Calculated properties

When Sn on the Cu site (site 1 of 2) in kesterite Cu2ZnGeTe4 (on 1 of 10 sublattice sites) is calculated with DFT-LDA (remark: doubtful: it includes the strain energy of another functional's geometry), the substitution energy is 1.6 eV.
When Fe on the Rh site (11-fold site) in ZrRh5Si (P4/mmm) (on 1 of 20 sublattice sites) is calculated with HSE06 hybrid DFT (remark: doubtful: it includes the strain energy of another functional's geometry), the substitution energy is 0.5 eV.